Calculated properties

Crystal  Space group  System  Functional  Remark  Result
amorphous InGaZnO4 (cooled at 270 K/ps)  -  Ga atom (bonded to 4 O; 3.93 Å from the defect) at an O vacancy holding two H (charge 0; as two H on metals; the missing O was bonded to 1 In, 1 Ga and 2 Zn; nearest metals Ga at 1.8 Å, Zn at 2.0 Å, In at 2.2 Å, Zn at 2.3 Å and In at 3.6 Å)  DFT-r2SCAN  such values missed their lab check; a learned potential made the glass  ⁷¹Ga quadrupolar coupling constant C_Q -16.7 MHz; η (EFG) 0.88
clean RuAl(110) slab  -  N atom (bonded to 2 Ru and Al of the surface) of adsorbed atomic N, coverage 1.00 per nm²  r2SCAN ΔSCF on r2SCAN+rVV10 geometries  not checked against measurements  N 1s chemical shift from nitrogen bonded to 3 H in the free NH$_{3}$ molecule, vacuum-referenced by adding the adsorbate-free surface's work function -3.88 eV; N 1s binding-energy shift excluding final-state relaxation, with the pre-adsorption surface work function added (reference: N bonded to 3 H in gas-phase NH$_{3}$) 2.10 eV; core-hole relaxation component of the nitrogen 1s binding energy shift relative to N bonded to 3 H in an isolated NH$_{3}$ molecule, vacuum-aligned by adding the work function of the adsorbate-free slab -5.98 eV
Mo substituting for Rh at the Σ5 (310)[001] symmetric tilt grain boundary in RhAl with the CsCl structure  -  most stable site, one solute atom per 0.84 nm²  DFT-r2SCAN  -  r$_{min}$(Mo–Al) measured from the solute 2.68 angstrom; r$_{min}$(Mo–Rh) measured from the solute 3.01 angstrom; m$_{Hirshfeld}$ of the Mo solute 0.00 Bohr magnetons; Voronoi volume V$_{V}$ of solute Mo 15.6 Å^3
hydroxylated m-HfO$_{2}$($\bar{1}$11) with terminal and bridging OH coverages of 2.3 and 2.3 nm⁻²  -  O atom (bonded to Mo) of intact adsorbed MoOCl4, coverage 0.76 per nm²  r2SCAN ΔSCF on r2SCAN+rVV10 geometries  not checked against measurements; partly dissociated, with a bond stretched by over 18%; a bond of the surface opens; less sure, as electrons probably drifted into a level that the hole pulls down  ΔE$_{B}$(O 1s) relative to Mo-bonded O in MoOCl$_{4}$ gas -2.38 eV; final-state contribution to the O 1s core-level shift relative to O bonded to Mo in gas-phase MoOCl$_{4}$ -1.41 eV
cadmium-doped wurtzite ZnO (8.33% of cation sites)  -  stress-free, one quasi-random Zn44Cd4O48 cell  DFT (LDA)  not checked against measurements  c-axis longitudinal acoustic velocity with piezoelectric stiffening 6.34 km s⁻¹
tetragonal P42/nmc Hf$_{0.5}$Zr$_{0.5}$O$_{2}$ with Ni substituting 9.38% of the cation sites and charge-compensating vacancies on 4.69% of the O sites  -  stress-free, one quasi-random Zr15Hf14Ni3O61 cell  DFT-HSE06  the same calculation in r2SCAN+rVV10 missed its lab check; the tetragonal cell is distorted, and is tetragonal only on average  average clamped static dielectric constant 26.0; smallest principal static relative permittivity, strain-clamped 19.8; second-largest principal static permittivity at constant strain 28.1; highest principal static relative permittivity at constant strain 30.2
low-cristobalite SiO$_{2}$ (101) facet terminated by single silanols at 4.9/nm²  -  Cl atom (in Cl3HOW; bonded to W; accepting an H bond from O) of the adsorbed product of the step O-WCl4* + H2O → O-WCl3(OH)* + HCl (earlier: WCl5 binds at O-H and loses Cl as HCl), coverage 0.61 per nm²  r2SCAN+rVV10  the product may have lower forms  r(Cl-W) 2.43 angstrom; hydrogen-bond distance to the H of the donor O–H group 2.12 angstrom; perpendicular height above the outermost heavy atom of the adsorbate-free substrate 1.2 angstrom
polar ZrO$_{2}$ (Pca2_1, No. 29) with 12.5% overall cation-site Y occupancy built up by successively filling adjacent cation layers parallel to the bc plane and 3.12% of the O positions left empty to compensate  -  stress-free, Zr28Y4O62 cell, uniform polarization reversal with the polar and spacer layers swapping roles  HSE06 on r2SCAN+rVV10 geometries  not checked against measurements; the polar phase is strongly distorted  energy barrier for polarization reversal 44.5 meV per formula unit
interstitial O in amorphous In-Zn oxide (In:Zn = 1:1)  -  charge 0, as a peroxide ion, with O bonded to Zn at 1.98 Å, Zn at 2.10 Å, In at 2.62 Å, and O bonded to Zn at 2.03 Å, In at 2.11 Å  DFT-r2SCAN  a learned potential made the glass  O–O bond length 1.495 angstrom; highest harmonic wavenumber of the defect with the host atoms frozen 862 1/cm; average Bader charge of those O atoms -0.71 e
pseudomorphic Ni on Pd(100)  -  -  rev-vdW-DF2  the same calculation in r2SCAN+rVV10 missed its lab check on wetting  wetting energy per atom for monolayer 1 (relative to unstrained bulk metal, negative if wetting is favorable) 0.34 eV; layer 2 addition energy per atom, relative to the equilibrium bulk metal 0.05 eV; layer 3 addition energy per atom, relative to the equilibrium bulk metal 0.13 eV; areal energy cost of depositing the first monolayer from the bulk metal (negative if favorable) 0.71 J/m²; subsurface burial energy of the first monolayer, per atom (negative if burial is favored) -0.39 eV
F/NH-terminated amorphous Si$_{3}$N$_{4}$ (4.3 F nm⁻², 4.3 NH nm⁻²)  -  reaction F* + HfCp(NMe2)3 → NMe2* + Hf(C5H5)F(NMe2)2 (HfCp(NMe2)3 = (cyclopentadienyl)tris(dimethylamido)hafnium), 1.16 nm² cell  HSE06-D3(BJ)//r2SCAN+rVV10  not checked against measurements; its edge-sharing tetrahedra may be unusually reactive; one patch of a glass that a learned potential made; the product isn't quite the equation's; the slab has a lower form  reaction energy to the fully separated products, referenced to the separated reactants -0.68 eV
interstitial H in amorphous In-Ga-Zn oxide (In:Ga:Zn = 5:1:3)  -  Fermi level at the conduction band minimum, against ½H2  DD-PBE0  a learned potential made the glass; not checked against measurements  σ$_{Ef}$ at the most stable site, over samples, q = +1 0.14 eV; standard deviation across samples of the formation energy at the most stable site in charge state -1 (hydride only for charge -1) 0.33 eV
removal of PH$_{3}$ from gaseous InCl(PH$_{3}$) to leave InCl  -  -  ωB97M-V//ωB97X-D3(BJ)  not checked against measurements  bond dissociation energy (BDE) at 0 K 0.17 eV
gaseous CN⁻  -  singlet, anion of: cyano radical  ωB97X-D3(BJ)  -  net Hirshfeld charge on the C atom -0.48 e; net Hirshfeld charge on the N atom -0.52 e
zircon (ZrSiO$_{4}$)  -  Br$_{\mathrm{O}}$ defect  DFT-HSE06  the host's gap may be too narrow; this method missed its lab check  transition level ε(+1/-1) measured from the VBM 4.90 eV; transition level ε(+1/-1) measured down from the CBM 1.55 eV
amorphous In-Ga-Zn-O (In:Ga:Zn = 1:2:1)  -  In atom (bonded to 6 O; 2.47 Å from the defect) at interstitial H (charge -1; as a hydroxyl; nearest metals In at 2.5 Å, In at 2.6 Å, In at 2.6 Å, Ga at 2.9 Å and In at 3.0 Å)  DFT-r2SCAN  such values missed their lab check, which had only other elements; a learned potential made the glass; it may ionize in a larger cell; metals trap two of the electrons, and in HSE06 such forms are almost never as stable as charge +1; includes a lasting rearrangement of the glass  ¹¹⁵In nuclear quadrupole coupling constant (C_Q) -214 MHz; η (EFG) 0.65
reactant complex (RC) for the insertion reaction IrCl3 + SiH2 → Ir(SiH2Cl)Cl2 in the gas phase  -  triplet  PBE0-D3(BJ)//ωB97X-D3(BJ)  not checked against measurements; strong spin-orbit coupling is left out  ΔH(298 K) relative to separated reactants -297.7 kJ mol⁻¹
vacancy-compensated Er-doped HfO$_{2}$ (monoclinic, P21/c) with 6.25% Er on cation sites and 1.56% vacancies on O sites  -  clamped to the polar phase's (001) plane at +2% biaxial strain, in its own lowest orientation, one quasi-random Hf30Er2O63 cell  DFT (LDA)  not checked against measurements  shortest pseudocubic lattice parameter 5.091 angstrom; intermediate pseudocubic lattice parameter 5.099 angstrom; longest pseudocubic lattice parameter 5.297 angstrom
polar orthorhombic (Pca21) Hf$_{0.5}$Zr$_{0.5}$O$_{2}$ with Al on 6.25% of the cation sites and compensating vacancies on 1.56% of the O sites  -  (001) film at -2% biaxial strain, one quasi-random Hf15Zr15Al2O63 cell, uniform polarization reversal with oxygen crossing the cation planes, through Pbcm  HSE06 on r2SCAN+rVV10 geometries  -  computed band-gap energy (at the transition state) 4.88 eV
gas-phase reaction Al(CH3)3 + HOSiH2OSiH2OH → Al(OSiH2OSiH2OH)(CH3)2 + CH4  -  path: proton relay through the neighboring OH; second reactant: a molecular model of a pair of neighbouring silanols; surface modeled: silica  ωB97X-D3(BJ)  -  entropy of activation at 298 K and 1 bar (singlet pathway, from separated reactants) -191.2 J/(mol K); zero-point vibrational energy contribution to the enthalpy of activation from separated reactants along the singlet path -1.5 kJ mol⁻¹
polar Pca2₁ phase of ZrO$_{2}$ with 3.12 cat.% Ga and 3.12 cat.% Nb  -  stress-free, one quasi-random Zr30GaNbO64 cell  DFT-PBEsol  not checked against measurements  B$_{VRH}$ 198 GPa; isotropic aggregate shear modulus, (G$_{V}$ + G$_{R}$)/2 99 GPa
rutile SnO2  P42/mnm  Si on Sn's site, in its lowest form at each charge  HSEsol  the supercell may bias an open shell's anisotropy; not checked against measurements  lowest eigenvalue of the elastic dipole tensor in charge state +1, with the Fermi level at the VBM (positive for lattice expansion) -22.0 eV; middle eigenvalue of the elastic dipole tensor, charge state +1, E$_{F}$ at the valence band maximum (positive for lattice expansion) -18.8 eV; maximum eigenvalue of the elastic dipole tensor P$_{ij}$ for q = +1 and E$_{F}$ = E$_{VBM}$ (positive = expansive) -11.2 eV
rutile (titanium(IV) oxide)  -  Cl$_{\mathrm{i}}$ defect, with the pure elements as reservoirs  rev-vdW-DF2 with HSE06 band edges  a lower state may be missing; the guest may have taken a host atom's site; not checked against measurements  formation energy (E$_{F}$ = E$_{g}$/2) 3.94 eV; equilibrium charge state for a mid-gap Fermi level -1 e
amorphous In-Ga-Zn-O (In:Ga:Zn = 1:1:2)  -  Zn atom (neighbours O at 1.87, 1.91 and 1.96 Å; nearest metal Ga at 3.02 Å; 2.51 Å from the defect) at an O vacancy holding one H (charge 0; as H on metal; the missing O was bonded to 2 Ga and 1 Zn; nearest metals Ga at 1.9 Å, Zn at 2.5 Å, Ga at 2.7 Å, Zn at 3.1 Å and Zn at 3.2 Å)  LAK on r2SCAN geometries  not checked against measurements; a learned potential made the glass; the isotropic part lacks core polarization; this form is never the stable one in HSE06  isotropic ⁶⁷Zn hyperfine coupling constant 13.9 MHz; smallest-magnitude ⁶⁷Zn A-tensor principal component 10.0 MHz; zinc-67 principal hyperfine parameter A of intermediate magnitude 11.9 MHz; largest-magnitude principal component of the zinc-67 hyperfine interaction 19.7 MHz